Simulation summary

Formula; Case; Theory; WBI(Ni–O_carboxyl); Smallest Wiberg bond order among the Ni–OH2 bonds; Ni–H₂O Wiberg bond order (highest value)
aqueous [Ni(C7H5O2)(H2O)5]⁺; "octahedral, triplet, ligand bound by 1 carboxyl O; ligand, in any protonation state: benzoate"; ωB97M-V/SMD//B3LYP-D4 with no outer waters; 0.21; 0.15; 0.18